DFT results

Q: What does SevenNet-0 (machine-learned potential) give for hexagonal Ag2Ba2PAs (P-6m2)?
A: The formation energy per atom is -0.8 eV atom⁻¹.

Task: estimate the PBE result for CsReS4 (I41/amd).
Answer: formation energy per atom -0.6 eV atom⁻¹